O$_4$SnTe in Pnma, #62 by DFT-PBEsol => crystal density 4.894 g/cm3, avg. NN distance r$_{NN}$ 1.896 Å, cell length a 9.160 Å, lattice parameter b 6.068 Å, lattice constant c 7.577 Å, ⟨d⟩ from the Te site to its 4 NNs 1.838 Å
Al2PAs in R3m by PET-OMAD-S (machine-learned potential) => C$_{44}$ 33.96 GPa, Poisson's ratio (Hill) 0.282, theoretical Vickers hardness (H$_v$, empirical model) 5.844 GPa, longitudinal wave velocity of the polycrystalline aggregate 6.442 km/s, polycrystalline transverse sound velocity 3.552 km/s, Θ$_D$ (elastic) 422.9 K
Cd$_3$Li in P6$_3$/mmc, #194 by revPBE (remark: doubtful) => average DOS within approximately ±0.2 eV of the Fermi level 0.293 states/eV per atom
HfMo$_2$N$_4$W in P2/m, #10, at 4 GPa by revPBE => average DOS within approximately ±0.2 eV of the Fermi level 0.451 states/eV per atom
Al$_4$RhRu$_3$ in Im$\bar{3}$m, #229 by PET-OMat-S (machine-learned potential) (remark: without LO-TO splitting) => highest phonon wavenumber at q = 0 (without LO–TO splitting) 344 1/cm
ZrTa2C3 in P-3m1, +3.6% biaxial strain in the (0001) plane by DFT-r2SCAN => out-of-plane strain ε$_⊥$ for the (0001) orientation -2.162 %
Al$_2$O$_5$Sn in Cmcm, #63, +0.8% biaxial strain in the (001) plane by rigid-ion Morse (force field) => energy relative to the unstrained structure 1.466 meV/atom, mean in-plane stress (negative in compression) 2.722 GPa
half-Heusler CoMnSb in F-43m by CHGNet 0.3.0 (machine-learned potential) => longitudinal wave velocity of the polycrystalline aggregate 3.926 km/s, polycrystalline transverse sound velocity 1.258 km/s, Θ$_D$ (elastic) 166.8 K
ordered In$_{0.5}$Al$_{0.5}$As$_{0.5}$Sb$_{0.5}$ in Pmm2, #25, on the lattice of InAlPSb by DFT-PBEsol => average DOS within approximately ±0.2 eV of the Fermi level 0.375 states/eV per atom
Br$_2$CdO$_2$Zr in P4mm, #99 by PBE0@PBE => calculated energy gap 3.8 eV
NbSe$_4$W in Cm, #8 by DFT-PBE => average DOS within approximately ±0.2 eV of the Fermi level 0.500 states/eV per atom
C$_6$HfSi$_5$ in P3m1, #156 by GFN1-xTB (tight binding) (remark: without LO-TO splitting) => highest phonon wavenumber at q = 0 (without LO–TO splitting) 859 1/cm
Al5N2PAs2 in R3m by PET-OMAD-S (machine-learned potential) => arithmetic mean of the Voigt and Reuss shear moduli 33.43 GPa, E$_{VRH}$ 89.57 GPa, C$_{11}$ 123.9 GPa, C$_{12}$ 72.12 GPa, C$_{13}$ 61.57 GPa, C$_{33}$ 218.4 GPa
ordered PbHf$_{0.5}$Ti$_{0.5}$O$_3$ in Pmm2, #25 by DFT-PBEsol (remark: doubtful) => electron effective mass m* 1.02 m_e
O$_8$SiWZr$_2$ in R3m, #160 by DFT-r2SCAN => cell length a 5.944 Å, lattice constant c 30.61 Å, crystal density 2.779 g/cm3, avg. NN distance r$_{NN}$ 1.779 Å, shortest Zr–X distance (X in the first shell) 1.967 Å, longest Zr bond length in the first coordination shell 1.980 Å
cubic barium bismuth oxide in Fm$\bar{3}$m, #225 by vdW-DF2 (remark: doubtful) => average DOS within approximately ±0.2 eV of the Fermi level 0.191 states/eV per atom, energy relative to the C2/m phase 47.59 meV/atom
NaHS (sodium sulfhydrate) in P2$_1$/m, #11, +5.4% shear strain between [001] and [010] by DFT-PBE => calculated lowest direct bandgap 3.214 eV
CoIrGeSi in Pmm2 by MS2 => net spin moment 0.2 μ_B/atom
ordered Ga$_{0.75}$Al$_{0.25}$Sb$_{0.5}$As$_{0.5}$ in Cm, #8 by DFT-PBE => arithmetic mean of the Voigt and Reuss shear moduli 31.16 GPa, E$_{VRH}$ 77.77 GPa
ordered Ga$_{0.8}$Al$_{0.2}$As$_{0.8}$Sb$_{0.2}$ in Imm2, #44, -3.6% uniaxial strain along [001], other dimensions held by DFT-PBE => avg. NN distance r$_{NN}$ 2.485 Å, shortest Sb–X distance (X in the first shell) 2.599 Å, longest Sb bond length in the first coordination shell 2.599 Å
BiCl$_{12}$Cs$_4$Ta in R$\bar{3}$m, #166, +0.5% biaxial strain in the (0001) plane by PBE0@PBE => calculated energy gap 3.1 eV
perovskite-type rubidium niobate in Amm2, #38 by DFT-r2SCAN => calculated lowest direct bandgap 3.940 eV
AgAlLi$_5$Sn in R3m, #160, -2.4% uniaxial strain along [0001] by revPBE+D3(BJ) => average DOS within approximately ±0.2 eV of the Fermi level 0.312 states/eV per atom
HfSSe, ultrathin sheet by DFT-PBEsol => ionization energy 5.9 eV